{"formula": "β-Si3N4(0001) with 6.0 NH2 and 6.0 NH per nm²", "case": "reaction NH2* + H2O2 → OOH* + NH3 (surface group's replacement), 1.50 nm² cell", "xc": "r²SCAN+rVV10", "change in outward dipole moment per cell from the pre-reaction to the post-reaction surface (any gaseous product removed) [e Å]": -0.02}
{"formula": "α-cristobalite SiO₂(101) surface with 4.9 NH₂ groups per nm²", "case": "etch step (*O)3Si(NH2) + HF(g) → (*O)2SiF(NH2) + *OH (HF breaking the Si-O back bond), 1.63 nm² cell", "xc": "r²SCAN+rVV10", "remark": "the saddle covers only a later part of the step; the surface is metastable, as it has a lower form", "transition-state shift in the cell's outward dipole moment, referenced to the surface before the step [e Å]": -0.27}
{"formula": "bare monoclinic ZrO₂(1̄11)", "case": "reaction ZnEt2 → ZnEt* + Et* (dissociative adsorption), 1.33 nm² cell", "xc": "r²SCAN+rVV10", "remark": "the saddle may be that of another motion", "Δμz per cell at the TS relative to the surface before reaction (z along the outward normal) [e Å]": 0.06}